We ran DFT-HSE06 on monoclinic Co3Si2Ge2 [Cm, no. 8] (remark: doubtful: the cell and its end members may not have kept one structure) and found that its energy of mixing from Co3Ge4 and Co3Si4 in the C2/m structure is 13.80 meV/atom.